Calculated properties

r²SCAN+rVV10 gives the reaction Si(OH)(OtBu)3 → C12H27O4Si* + H* (by O-H scission; Si(OH)(OtBu)3 = tris(tert-butoxy)(hydroxy)silane) on bare Mo(110) (1.12 nm² cell) (remark: not checked against measurements) an energy of the adsorbed products relative to the separated reactants, with surface annealing of -3.62 eV.